TiTaW2 in P-3m1, -1% uniaxial strain along [11-20] by LAK => cell volume per atom 17.0 Å3/atom